{"compound": "(01-12) facet of InF3", "system": "reaction In(OCH3)* + 2 F* → In vacancy + InF2(OCH3)(g) at a top In atom (originally bonded to 6 F), 1.17 nm² surface cell", "method": "r2SCAN+rVV10", "remark": "not checked against measurements", "desorption energy of the etch product [eV]": 5.23}
{"compound": "m-HfO2(-111) fluorinated to 18.3 F per nm²", "system": "reaction Hf(NH2)3* + F* → Hf vacancy + HfF(NH2)3(g) at a top Hf atom (originally bonded to already come out onto the surface, 6.3 Å from its site, and has 6 F), restructured surface, 1.31 nm² supercell", "method": "RPBE//r2SCAN+rVV10", "remark": "not checked against measurements; the surface has many rebuilt forms, and lower ones may exist; the surface is metastable, as it has a lower form", "desorption energy of the etch product [eV]": 0.90}
{"compound": "clean β-Ga2O3(010)", "system": "reaction GaCl3(py)* + 3 H* (on O) → Ga vacancy holding 3 H + GaCl3(py)(g) (py = pyridine) at a top Ga atom (originally bonded to 3 O), 1.37 nm² surface cell", "method": "r2SCAN+rVV10", "remark": "not checked against measurements; a state may be metastable; the surface is metastable, as it has a lower form", "desorption energy of the etch product [eV]": 3.13}
{"compound": "(0001) facet of LaF3", "system": "reaction La* + 3 F* → La vacancy + LaF3(g) at a top La atom (originally bonded to 9 F), 1.33 nm² surface cell", "method": "HSE06-D3(BJ)//r2SCAN+rVV10", "remark": "not checked against measurements", "desorption energy of the etch product [eV]": 5.88}
{"compound": "(10-14) facet of CoCl2", "system": "reaction Co(HCOO)2* → Co vacancy + Co(HCOO)2(g) at a top Co atom (originally bonded to 5 Cl), 1.49 nm² surface cell", "method": "r2SCAN+rVV10", "remark": "not checked against measurements", "desorption energy of the etch product [eV]": 2.75}
{"compound": "fluorinated wurtzite ZnO(10-10) with 11.9 F/nm²", "system": "reaction Zn(CF3COO)2* → Zn vacancy + Zn(CF3COO)2(g) at a top Zn atom (originally bonded to 4 F and 1 O), 1.34 nm² surface cell", "method": "RPBE//r2SCAN+rVV10", "remark": "not checked against measurements; the surface is metastable, as it has a lower form", "desorption energy of the etch product [eV]": 0.66}
{"compound": "(110) facet of ZnF2", "system": "reaction Zn(hfac)* + F* → Zn vacancy + ZnF(hfac)(g) at a top Zn atom (originally bonded to 5 F), 1.65 nm² surface cell", "method": "HSE06-D3(BJ)//r2SCAN+rVV10", "remark": "not checked against measurements", "desorption energy of the etch product [eV]": 3.45}
{"compound": "bare α-Al2O3(0001)", "system": "reaction AlCl3(py)* + 3 H* (on O) → Al vacancy holding 3 H + AlCl3(py)(g) (py = pyridine) at a top Al atom (originally bonded to 3 O), 1.37 nm² cell", "method": "RPBE//r2SCAN+rVV10", "remark": "not checked against measurements; a state may be metastable", "desorption energy of the etch product [eV]": 0.82}
{"compound": "glassy HfF4", "system": "reaction Hf(Me2amd)* + 3 F* → Hf vacancy + HfF3(Me2amd)(g) (Me2amd = N,N'-dimethylacetamidinate) at a top Hf atom (originally bonded to 6 F), 1.39 nm² surface cell", "method": "rev-vdW-DF2//r2SCAN+rVV10", "remark": "not checked against measurements; one site of one small amorphous model", "desorption energy of the etch product [eV]": 2.89}
{"compound": "clean monoclinic HfO2(-111) surface", "system": "reaction Hf(OCH3)4* + 4 H* (on O) → Hf vacancy holding 4 H + Hf(OCH3)4(g) at a top Hf atom (originally bonded to 6 O), 1.31 nm² surface cell", "method": "rev-vdW-DF2//r2SCAN+rVV10", "remark": "not checked against measurements; a state may be metastable", "desorption energy of the etch product [eV]": 3.94}
{"compound": "6-fold site of α-AlF3(01-12)", "system": "reaction Al* + 3 F* → Al vacancy + AlF3(g) at a top Al atom (originally bonded to 6 F), 1.92 nm² surface cell", "method": "HSE06-D3(BJ)//r2SCAN+rVV10", "remark": "not checked against measurements", "desorption energy of the etch product [eV]": 5.30}
{"compound": "(010) facet of YF3", "system": "reaction Y(py)* + 3 F* → Y vacancy + YF3(py)(g) (py = pyridine) at a top Y atom (originally bonded to 8 F), 1.66 nm² surface cell", "method": "ωB97M-V//r2SCAN+rVV10", "remark": "not checked against measurements", "desorption energy of the etch product [eV]": 6.35}
{"compound": "SnF4(001)", "system": "reaction SnI* + 3 F* → Sn vacancy + SnF3I(g) at a top Sn atom (originally bonded to 6 F), 1.65 nm² cell", "method": "rev-vdW-DF2//r2SCAN+rVV10", "remark": "not checked against measurements", "desorption energy of the etch product [eV]": 3.21}
{"compound": "(100)-oriented CaO with a clean surface", "system": "reaction Ca(acac)2* + 2 H* (on O) → Ca vacancy holding 2 H + Ca(acac)2(g) at a top Ca atom (originally bonded to 5 O), 1.37 nm² surface cell", "method": "rev-vdW-DF2//r2SCAN+rVV10", "remark": "not checked against measurements", "desorption energy of the etch product [eV]": 3.35}
{"compound": "5-fold site on the GaF3(01-12) surface", "system": "reaction Ga(OCH3)3* → Ga vacancy + Ga(OCH3)3(g) at a top Ga atom (originally bonded to 5 F), 2.01 nm² surface cell", "method": "r2SCAN+rVV10", "remark": "not checked against measurements; a state may be metastable", "desorption energy of the etch product [eV]": 4.99}
{"compound": "fluorinated (111) surface of cubic bixbyite In2O3, 3.4 F atoms/nm²", "system": "reaction In(acac)3* → In vacancy + In(acac)3(g) at a top In atom (originally bonded to 3 O and 3 F), 1.78 nm² surface cell", "method": "rev-vdW-DF2//r2SCAN+rVV10", "remark": "not checked against measurements; a state may be metastable", "desorption energy of the etch product [eV]": 3.25}
{"compound": "(-111) face of β-ZrF4", "system": "reaction Zr(acac)3* + F* → Zr vacancy + ZrF(acac)3(g) at a top Zr atom (originally bonded to 6 F), 1.80 nm² surface cell", "method": "HSE06-D3(BJ)//r2SCAN+rVV10", "remark": "not checked against measurements", "desorption energy of the etch product [eV]": 2.69}
{"compound": "(100) facet of HfF4", "system": "reaction Hf(OCH3)2* + 2 F* → Hf vacancy + HfF2(OCH3)2(g) at a top Hf atom (originally bonded to 6 F), 1.52 nm² surface cell", "method": "ωB97M-V//r2SCAN+rVV10", "remark": "not checked against measurements; a state may be metastable", "desorption energy of the etch product [eV]": 4.29}
{"compound": "5-fold site on the ScF3(100) surface", "system": "reaction Sc(C2H5)* + 2 F* → Sc vacancy + ScF2(C2H5)(g) at a top Sc atom (originally bonded to 5 F), 1.62 nm² surface cell", "method": "RPBE//r2SCAN+rVV10", "remark": "not checked against measurements; the vacancy's form may be peculiar to r2SCAN+rVV10", "desorption energy of the etch product [eV]": 3.93}
{"compound": "δ-ZnCl2(100)", "system": "reaction Zn(PMe3)* + 2 Cl* → Zn vacancy + ZnCl2(PMe3)(g) at a top Zn atom (originally bonded to 4 Cl), 1.82 nm² cell", "method": "RPBE//r2SCAN+rVV10", "remark": "not checked against measurements", "desorption energy of the etch product [eV]": 0.70}
{"compound": "Rh(111) carrying one adatom", "system": "reaction RhCl2(PMe3)2* → RhCl2(PMe3)2(g) at the added Rh atom (originally bonded to 3 Rh), 1.55 nm² surface cell", "method": "r2SCAN+rVV10", "remark": "not checked against measurements; a state may be metastable; its electronic state is in doubt; r2SCAN+rVV10's magnetism here may be an artefact", "desorption energy of the etch product [eV]": 4.18}
{"compound": "fluorinated rutile SnO2 (110) facet with 9.3 × 10¹⁴ F atoms/cm²", "system": "reaction SnCl3* + F* → Sn vacancy + SnFCl3(g) at a top Sn atom (originally bonded to 5 O and 1 F), 1.29 nm² surface cell", "method": "rev-vdW-DF2//r2SCAN+rVV10", "remark": "not checked against measurements; a state may be metastable; sensitive to the slab's thickness", "desorption energy of the etch product [eV]": 1.98}
{"compound": "(110) facet of MgF2", "system": "reaction Mg* + 2 F* → Mg vacancy + MgF2(g) at a top Mg atom (originally bonded to 5 F), 1.58 nm² surface cell", "method": "rev-vdW-DF2//r2SCAN+rVV10", "remark": "not checked against measurements", "desorption energy of the etch product [eV]": 5.42}
{"compound": "(110) facet of NiF2", "system": "reaction Ni* + 2 F* → Ni vacancy + NiF2(g) at a top Ni atom (originally bonded to 5 F), 1.20 nm² surface cell", "method": "ωB97M-V//r2SCAN+rVV10", "remark": "not checked against measurements", "desorption energy of the etch product [eV]": 5.61}
{"compound": "(10-14) facet of NiCl2", "system": "reaction Ni(CH3)2* → Ni vacancy + Ni(CH3)2(g) at a top Ni atom (originally bonded to 5 Cl), 1.44 nm² surface cell", "method": "HSE06-D3(BJ)//r2SCAN+rVV10", "remark": "not checked against measurements; another spin state is close in energy; includes a rearrangement of the surface", "desorption energy of the etch product [eV]": 2.09}
{"compound": "(10-14) facet of MgCl2", "system": "reaction Mg(N2H4)* + 2 Cl* → Mg vacancy + MgCl2(N2H4)(g) at a top Mg atom (originally bonded to 5 Cl), 1.56 nm² surface cell", "method": "ωB97M-V//r2SCAN+rVV10", "remark": "not checked against measurements", "desorption energy of the etch product [eV]": 3.23}
{"compound": "glassy AlOF", "system": "reaction AlCl3* → Al vacancy + AlCl3(g) at a top Al atom (originally bonded to 4 F and 2 O), restructured surface, 1.39 nm² supercell", "method": "HSE06-D3(BJ)//r2SCAN+rVV10", "remark": "not checked against measurements; a state may be metastable; one site of one small amorphous model", "desorption energy of the etch product [eV]": 4.72}
{"compound": "CuCl2(001)", "system": "reaction CuI* + Cl* → Cu vacancy + CuClI(g) at a top Cu atom (originally bonded to 4 Cl), 1.67 nm² cell", "method": "RPBE//r2SCAN+rVV10", "remark": "not checked against measurements; a lower magnetic state may exist; its electronic state is in doubt", "desorption energy of the etch product [eV]": 0.89}
{"compound": "Cu(111) carrying one adatom", "system": "reaction CuCl(PMe3)* → CuCl(PMe3)(g) at the added Cu atom (originally bonded to 3 Cu), 1.37 nm² surface cell", "method": "RPBE//r2SCAN+rVV10", "remark": "not checked against measurements", "desorption energy of the etch product [eV]": 0.38}